{"formula": "Ti6InSn intermetallic", "sg": "P-6m2, hexagonal", "xc": "PBEsol", "C33 [GPa]": 232.8, "C44 [GPa]": 30.66, "ν (Hill average)": 0.377, "longitudinal wave velocity of the polycrystalline aggregate [km/s]": 5.164, "transverse sound velocity vt of the polycrystalline aggregate [km/s]": 2.292, "Debye temperature from elastic constants [K]": 297.2}
{"formula": "δ′-dititanium nitride", "sg": "I41/amd, tetragonal", "case": "-1% biaxial strain in the (100) plane", "xc": "PBEsol", "remark": "without LO-TO splitting", "maximum zone-center phonon frequency (no LO-TO splitting) [cm⁻¹]": 667}
{"formula": "GdGa3O6", "sg": "R3", "case": "-1.2% uniaxial strain along [0001]", "xc": "HSE06", "lowest ω_opt(Γ) (< 0 if imaginary) [cm⁻¹]": 127.4}
{"formula": "Cu2Ti intermetallic", "sg": "Cmcm, orthorhombic", "xc": "PBEsol", "volume [Å³ per atom]": 12.8}
{"formula": "Ag10PtAu", "sg": "Fmmm", "case": "+3% biaxial strain in the (100) plane", "xc": "LDA", "average DOS within approximately ±0.4 eV of the Fermi level [states/eV per atom]": 0.292}
{"formula": "TiNbCu2 intermetallic", "sg": "P4/mmm, tetragonal", "case": "on the lattice of TiNbZn2", "xc": "PBEsol", "in-plane ρ0 × λ (⊥ c) [10⁻¹⁶ Ω m²]": 5.334}
{"formula": "ordered Cd0.8Zn0.2Se0.4Te0.6", "sg": "R3m, rhombohedral", "xc": "SG4", "volume [Å³ per atom]": 30.5}
{"formula": "Ag3Al5 intermetallic", "sg": "P-6m2, hexagonal", "xc": "BEEF-vdW", "remark": "doubtful", "average DOS within approximately ±0.2 eV of the Fermi level [states/eV per atom]": 0.350}
{"formula": "strontium hafnium fluoride (SrHfF6)", "sg": "R-3m, rhombohedral", "xc": "SevenNet-0 (machine-learned potential)", "remark": "doubtful: the cell is unstable against strain in DFT", "C11 [GPa]": 71.01, "C12 [GPa]": 77.29, "C13 [GPa]": 33.29, "C33 [GPa]": 97.53, "C44 [GPa]": 2.63}
{"formula": "chalcopyrite copper gallium telluride", "sg": "I-42d, tetragonal", "case": "+1.5% uniaxial strain along [110]", "xc": "PBEsol", "lowest ω_opt(Γ) (< 0 if imaginary) [cm⁻¹]": 56.06}
{"formula": "LaSeCl", "sg": "Pmmn, orthorhombic", "xc": "LDA", "volume [Å³ per atom]": 27.9}
{"formula": "TiTaMo2 intermetallic", "sg": "F-43m, cubic", "xc": "EAM (force field)", "longitudinal wave velocity of the polycrystalline aggregate [km/s]": 5.516, "transverse sound velocity vt of the polycrystalline aggregate [km/s]": 2.833, "Debye temperature from elastic constants [K]": 370.4}